Calculated properties

Crystal	Symmetry	Case	Method	Result
IrTe6Br3	R-3c	-	r2SCAN+rVV10	lattice thermal conductivity in its best direction at 300 K by the Boltzmann equation in r2SCAN 2.18 W/(m K)
BaTm2O4	Cmcm	-	DFT (r2SCAN)	lattice thermal conductivity in its best direction at 300 K by the Boltzmann equation in r2SCAN 10.28 W/(m K)
zircon VErO4	-	-	DFT (r2SCAN)	lattice thermal conductivity in its best direction at 300 K by the Boltzmann equation in r2SCAN 8.98 W/(m K); rise in the lattice thermal conductivity in r2SCAN at 300 K with one isotope of each element 0.3 %
AlSiCN	Pmn21	temperature: 300	DFT (r2SCAN)	lattice thermal conductivity in its best direction at 300 K by the Boltzmann equation in r2SCAN 294.31 W/(m K); mean lattice thermal conductivity with one isotope of each element at 300 K by the Boltzmann equation in r2SCAN 262.03 W/(m K); share of the heat-carrying phonons' scattering that is by four-phonon collisions at 300 K by the Boltzmann equation in r2SCAN 1.5 %; free path beyond which half of the heat is carried at 300 K by the Boltzmann equation in r2SCAN 442.7 nm; lattice thermal conductivity along a at 300 K by the Boltzmann equation in r2SCAN 294.31 W/(m K); lattice thermal conductivity along b at 300 K by the Boltzmann equation in r2SCAN 237.40 W/(m K)